cubic Mn<sub>2</sub>WSi (space group Fm-3m, cubic) by r2SCAN => net magnetization 0.0 Bohr magnetons per atom
monoclinic SnSiF (space group P2/c, monoclinic) by r2SCAN+rVV10 => net magnetization 0.0 Bohr magnetons per atom
Ru3O4 (space group P2/m) by r2SCAN => net magnetization 0.0 Bohr magnetons per atom
hexagonal Y<sub>3</sub>O<sub>5</sub> (space group P6<sub>3</sub>/mcm, hexagonal) by r2SCAN => net magnetization 0.0 Bohr magnetons per atom
rhombohedral Zn<sub>5</sub>N<sub>3</sub> (space group R-3m, rhombohedral) by r2SCAN => net magnetization 0.0 Bohr magnetons per atom
SnGe2 (space group Imm2) by r2SCAN => net magnetization 0.0 Bohr magnetons per atom
Ni4Nb2O9 (space group Pbcn) by r2SCAN+U => net magnetization 0.0 Bohr magnetons per atom
Heusler Pd<sub>2</sub>TiSn by r2SCAN+rVV10 => net magnetization 0.0 Bohr magnetons per atom
tetragonal Nb<sub>2</sub>CoC<sub>2</sub> (space group I4/mmm, tetragonal) by r2SCAN (remark: the magnetic order is undecided) => net magnetization 0.0 Bohr magnetons per atom
trigonal S (sulphur) (space group P3<sub>1</sub>21, trigonal) by r2SCAN+D4 => net magnetization 0.0 Bohr magnetons per atom
cubic Ti<sub>3</sub>Mn<sub>4</sub>Al (space group Im-3m, cubic) by r2SCAN => net magnetization 0.6 Bohr magnetons per atom
orthorhombic ordered FeGa<sub>1.5</sub>Al<sub>2.5</sub> (space group Cmcm, orthorhombic) by r2SCAN => net magnetization 0.0 Bohr magnetons per atom
cubic RbBaLuIrO<sub>6</sub> (space group F-43m, cubic) by r2SCAN => net magnetization 0.0 Bohr magnetons per atom
orthorhombic ZnNiZrO<sub>5</sub> (space group Pbam, orthorhombic) by r2SCAN+U => net magnetization 0.0 Bohr magnetons per atom
triclinic Sr<sub>2</sub>MoOS<sub>3</sub> (space group P1, triclinic) by r2SCAN (remark: the magnetic order is undecided) => net magnetization 0.0 Bohr magnetons per atom
hexagonal Sc<sub>2</sub>Mn<sub>3</sub>Si (space group P6<sub>3</sub>/mmc, hexagonal) by r2SCAN => net magnetization 0.5 Bohr magnetons per atom
monoclinic BaMgVF<sub>6</sub> (space group P2/m, monoclinic) by r2SCAN+U => net magnetization 0.0 Bohr magnetons per atom
ZnMn2SiS5 (space group C2221) by r2SCAN+rVV10 => net magnetization 0.0 Bohr magnetons per atom
In2W2O5 (space group P21/c) by r2SCAN+rVV10 => net magnetization 0.0 Bohr magnetons per atom
monoclinic SrZnAl<sub>2</sub>S<sub>5</sub> (space group P2<sub>1</sub>/c, monoclinic) by r2SCAN => net magnetization 0.0 Bohr magnetons per atom
Ag3As2 (space group C2/m) by r2SCAN+rVV10 => net magnetization 0.0 Bohr magnetons per atom
monoclinic Fe<sub>3</sub>Ni<sub>3</sub>P<sub>2</sub> (space group C2, monoclinic) by r2SCAN => net magnetization 0.0 Bohr magnetons per atom
hexagonal BaAgSb (space group P-6m2, hexagonal) by r2SCAN+rVV10 => net magnetization 0.0 Bohr magnetons per atom
rhombohedral Zr<sub>4</sub>C<sub>3</sub>N (space group R-3m, rhombohedral) by r2SCAN => net magnetization 0.0 Bohr magnetons per atom